Computed values

tetragonal LaRu2Sb2 (No. 139), (101) slab, 12.3 Å thick film by MACE-MPA-0 (machine-learned potential) => surface energy 1.08 J/m²
ScAu2Al (Fm-3m), (110) surface, 6.9 Å film by PBEsol => surface energy 1.26 J/m²
tetragonal MnAlSi (No. 129), (001) slab, 22.8 Å thick film by PBEsol => surface energy 1.79 J/m²
hexagonal RhZn2Ga (No. 194), (0001) slab, 7.9 Å thick film by optB88-vdW (remark: doubtful: it includes the strain energy of another functional's geometry) => surface energy 1.14 J/m²
monoclinic Mg2Ga2Al3 (No. 12), (100) slab, 9.5 Å thick film by HSE06 (remark: doubtful: it includes the strain energy of another functional's geometry) => surface energy 0.72 J/m²
tetragonal TiPtNiZn (No. 119), (100) slab, 7.6 Å thick film by SevenNet-0 (machine-learned potential) => surface energy 1.16 J/m²
Ni2AuZn (Pmmn), (100) surface, 6.4 Å film by LDA (remark: doubtful: it includes the strain energy of another functional's geometry) => surface energy 2.21 J/m²
hexagonal Mg2NiSi (No. 194), (11-20) slab, 8.2 Å thick film by HISS (remark: doubtful: it includes the strain energy of another functional's geometry) => surface energy 1.18 J/m²
orthorhombic TlI3 (No. 62), (001) slab, 19.1 Å thick film by PET-MAD-S 1.6 (machine-learned potential) => surface energy 0.09 J/m²
ZrCd (P4/nmm), (101) surface, 8.7 Å film by HSE06 (remark: doubtful: it includes the strain energy of another functional's geometry) => surface energy 1.37 J/m²
rhombohedral MnPdS2 (No. 166), (11-20) slab, 7.8 Å thick film by r2SCAN => surface energy 0.49 J/m²
tetragonal Ta2MoO6 (No. 136), (001) slab, 12.8 Å thick film by vdW-DF-cx (remark: doubtful: it includes the strain energy of another functional's geometry) => surface energy 2.54 J/m²
rhombohedral Ba2AgCu (No. 160), (11-20) slab, 9.2 Å thick film by HSE06 (remark: doubtful: it includes the strain energy of another functional's geometry) => surface energy 0.45 J/m²
monoclinic PdAu2Sn2Sb2 (No. 12), (110) slab, 11.8 Å thick film by PBEsol => surface energy 0.74 J/m²
Fr2HCl (R-3m), (10-10) surface, 8.2 Å film by HSE06 => surface energy 0.19 J/m²
tetragonal ScNi2Cu4 (No. 139), (101) slab, 11.2 Å thick film by rMS-RPBEl (remark: doubtful: it includes the strain energy of another functional's geometry) => surface energy 1.79 J/m²
trigonal Te (No. 152), (0001) slab, 6.0 Å thick film by PET-OMAD-S (machine-learned potential) => surface energy 0.25 J/m²
InGaP2 (Cm), (010) surface, 6.0 Å film by PET-OMat-S+D3(BJ) (machine-learned potential) => surface energy 0.92 J/m²
monoclinic Mg2B (No. 12), (010) slab, 9.4 Å thick film by optB86b-vdW (remark: doubtful: it includes the strain energy of another functional's geometry) => surface energy 1.28 J/m²
monoclinic Sc5SnTe5 (No. 12), (100) slab, 18.4 Å thick film by HSE06 (remark: doubtful: it includes the strain energy of another functional's geometry) => surface energy 1.02 J/m²
monoclinic Cs2PbSn2Te4 (No. 12), (010) slab, 8.8 Å thick film by r2SCAN => surface energy 0.24 J/m²
monoclinic ScNbO4 (No. 12), (100) slab, 12.3 Å thick film by HSE12s (remark: doubtful: it includes the strain energy of another functional's geometry) => surface energy 1.12 J/m²
trigonal Sc3Rh2 (No. 164), (0001) slab, 5.5 Å thick film by LDA (remark: doubtful: it includes the strain energy of another functional's geometry) => surface energy 1.08 J/m²
tetragonal Ca2Pt2Pd2P3 (No. 119), (100) slab, 6.1 Å thick film by PET-MAD-S 1.6 (machine-learned potential) => surface energy 1.32 J/m²
rhombohedral Ba2NiZn (No. 160), (11-20) slab, 4.3 Å thick film by SevenNet-0 (machine-learned potential) => surface energy 0.32 J/m²
tetragonal In2AlPAs2 (No. 119), (100) slab, 4.2 Å thick film by TPSS (remark: doubtful: it includes the strain energy of another functional's geometry) => surface energy 0.47 J/m²
monoclinic K5AuCl4 (No. 12), (010) slab, 8.9 Å thick film by HSE06 => surface energy 0.23 J/m²
orthorhombic BaSrZnP2 (No. 36), (110) slab, 8.2 Å thick film by PBEsol => surface energy 0.85 J/m²
RaWF6 (R-3m), (11-20) surface, 3.8 Å film by PET-MAD-S 1.6 (machine-learned potential) => surface energy 0.36 J/m²
ZrCoGe (P4/nmm), (100) surface, 7.6 Å film by WC (remark: doubtful: it includes the strain energy of another functional's geometry) => surface energy 2.30 J/m²
monoclinic Rb2CdZn2O4 (No. 12), (110) slab, 13.1 Å thick film by MACE-MPA-0 (machine-learned potential) => surface energy 0.38 J/m²
cubic HfAgCuIn (No. 216), (110) slab, 11.5 Å thick film by HSE06 (remark: doubtful: it includes the strain energy of another functional's geometry) => surface energy 1.31 J/m²